{"formula": "4H-SiC", "case": "Si-site Ag (AgSi), 4H polytype, hexagonal (h) Si site, charge -1, 2 unpaired electrons, no free-carrier scattering, 1e20 defects/cm³", "xc": "PBEsol (partly with r2SCAN force constants) + T-matrix and Boltzmann transport", "remark": "the same calculation in r2SCAN missed its lab check on dopants that give free carriers; leaves out scattering by the defect's spin or reorientation; rough, as its electronic state depends on the k-points; the force constants are rough; sensitive to a small gap between the defect's levels", "average inverse relaxation time for phonon-defect scattering at 2 THz (mass term only) [ns⁻¹]": 0.85, "average inverse relaxation time for phonon-defect scattering at 3 THz (mass term only) [ns⁻¹]": 6.6, "average inverse relaxation time for phonon-defect scattering at 4 THz (mass term only) [ns⁻¹]": 45, "average inverse relaxation time for phonon-defect scattering at 6 THz (mass term only) [ns⁻¹]": 290, "average inverse relaxation time for phonon-defect scattering at 8 THz (mass term only) [ns⁻¹]": 73, "average inverse relaxation time for phonon-defect scattering at 12 THz (mass term only) [ns⁻¹]": 61}